crystal	system	theory	remark	result
subsurface P interstitial at the Al-terminated θ-CuAl2(001) surface	1.4 P atoms/nm², lowest-energy site 2.15–4.3 Å below the surface	rev-vdW-DF2	a whole plane shifted sideways, so it may depend on the slab's size; metastable, as a structure with a displaced host atom lies lower	height of P above the clean surface's top atoms -2.48 Å; distance from P to the nearest Al 2.42 Å; distance from P to the nearest Cu 2.50 Å; Bader charge of P -1.83 e
amorphous SiO2 with 4.1 OH per 100 Å² of surface	reaction O-H* + HfCl4 → O-HfCl3* + HCl at a full inhibitor layer of trimethoxy(propyl)silane (bound by Si(nPr)(OMe)3 + H* → SiC5H13O2* + CH4O; 2.8 per nm²), less one molecule per cell,, 1.45 nm² supercell	r²SCAN+rVV10	an unconfirmed saddle; one patch of a glass that a learned potential made; the slab has a lower form	Bader charge of the reacting O atom at the transition state -1.48 e; Bader charge of the reacting H atom at the transition state 0.50 e; Bader charge of the reacting Hf atom at the transition state 2.55 e; Bader charge of the reacting Cl atom at the transition state -0.54 e
clean Si(001)-2×1	reaction C2H4(g) → C2H4* (addition to dangling bonds; one C atom bonds to each site) at neighbouring atoms of two dimers in one row (bare Ge and bare Ge), 2.36 nm² cell	r²SCAN+rVV10	-	zero-point correction to the activation barrier (from the adsorbed state) -0.02 eV; zero-point correction to the transition-state energy (relative to the separated reactants) 0.05 eV; zero-point correction to the adsorption energy before reaction 0.07 eV
Cl-passivated Si(100)-2×1 with each dimer atom bonded to one Cl	PCl3 adsorbed, 1.18 nm² supercell	transition-state theory on HSE06-D3(BJ)//r²SCAN+rVV10	not checked against measurements	log10 of the rate constant of molecular desorption in s⁻¹ (150 °C) 12.8